Computed values

At the r2SCAN with semicore states level, a Zn atom (bonded to 5 O at 1.98 to 2.22 Å) in low-density amorphous InGaZnO$_{4}$ (4.75 g/cm³) (quenched, defect-free, sample ID 6) (remark: such values missed their lab check; a learned potential made the glass) shows a ⁶⁷Zn quadrupole coupling C_Q (eQV_zz/h) of 18.0 MHz.